Compound	Space group	System	Method	Surface energy [J/m2]
Al1 Fe3 Si5 Ta3	Immm, No. 71	(001) facet	r2SCAN	2.26